DFT results

With r²SCAN, we obtain for a (001)-oriented surface of La2Mo2O9 (LAMOX) (P1) a specific surface energy of 0.52 J/m2.
With r²SCAN, we obtain for the ZrCo3 (10-17) surface (R-3m) a specific surface energy of 2.42 J/m2.
With r²SCAN, we obtain for the FePd6AlB (100) surface (P4) a specific surface energy of 1.70 J/m2.
With PBEsol, we obtain for the TiW2Co (311) surface (Fm-3m) a specific surface energy of 2.63 J/m2.
With r2SCAN+rVV10, we obtain for the C28H30O2N8Se8S4 (001) surface (P-1) a specific surface energy of 0.20 J/m2.
With r2SCAN+U, we obtain for the MnFe6In3GaTiO18 (010) surface (Pc) (remark: may be polar) a specific surface energy of 0.94 J/m2.
Calculations on the (001) surface of Li2SrNiCuN2 (Amm2) (no spin) with r²SCAN yield a specific surface energy of 0.51 J/m2.
With r²SCAN, we obtain for the cubic zirconia (110) surface (Fm-3m) (remark: perhaps lowered by a distortion) a specific surface energy of 1.33 J/m2. Measurements on ZrO2 (amorphous) find a mean surface energy of 0.7 J/m² (surface enthalpy, derived from calorimetric data).
With r²SCAN, we obtain for the FeRu (0001) surface (P63/mmc) a specific surface energy of 2.45 J/m2.
With r2SCAN+rVV10, we obtain for the GdBrF (21-30) surface (P63mc) a specific surface energy of 0.30 J/m2.
With r2SCAN+rVV10, we obtain for the Bi2Mg10Te7 (201) surface (C2) a specific surface energy of 0.52 J/m2.
Calculations on the Ru3Rh (0001) surface (P63/mmc) with r²SCAN yield a specific surface energy of 2.30 J/m2.
With r²SCAN, we obtain for the NaMn3AlO8 (100) surface (P21) a specific surface energy of 0.95 J/m2.
With r²SCAN, we obtain for the Hf5Zn4 (100) surface (I4/mmm) a specific surface energy of 2.14 J/m2.
With r²SCAN, we obtain for the NiZnP2 (11-22) surface (P-3m1) (nonmagnetic calculation) a specific surface energy of 0.67 J/m2.
Calculations on the (10-10) surface of Fe2P (P-62m) with r²SCAN yield a specific surface energy of 1.84 J/m2.
Calculations on the (11-1) surface of Cu2GeSb2S6 (Cm) with r2SCAN+rVV10 (remark: may be polar) yield a specific surface energy of 0.32 J/m2.
With r²SCAN, we obtain for the (110) surface of TaNb4Fe4Si4 (I4/m) a specific surface energy of 2.59 J/m2.
Calculations on the SrCaFeNbO6 (11-1) surface (Cc) with r²SCAN yield a specific surface energy of 1.20 J/m2.
Calculations on the Cd3InCr8AsS15 (001) surface (Pm) with r²SCAN (remark: may be polar) yield a specific surface energy of 0.82 J/m2.
With r2SCAN+rVV10, we obtain for the CsEuYF7 (10-1) surface (Cm) a specific surface energy of 0.53 J/m2.
Calculations on a (20-21)-oriented surface of Li3WO4(OH) (P63mc) with r²SCAN yield a specific surface energy of 0.39 J/m2.
With r2SCAN+rVV10, we obtain for the TiMnFeGa (111) surface (F-43m) a specific surface energy of 2.21 J/m2.
With r²SCAN, we obtain for the (0001) surface of BaBe3O4 (P-62c) a specific surface energy of 0.76 J/m2.